{"compound": "low-density non-crystalline InGaZnO₄ (mass density 5.24 g/cm³)", "system": "Zn atom (bonded to 3 O; to 4 O without the defect; 2.70 Å from the defect) at an O vacancy holding one H (charge +1; as H on metal; the missing O was bonded to 2 Ga and 1 Zn; nearest metals Ga at 1.8 Å, Ga at 2.1 Å, Zn at 2.7 Å, In at 3.6 Å and In at 3.9 Å)", "method": "LAK on r²SCAN geometries", "remark": "such values missed their lab check; a learned potential made the glass", "electric quadrupole interaction constant C_Q(⁶⁷Zn) [MHz]": 54.4}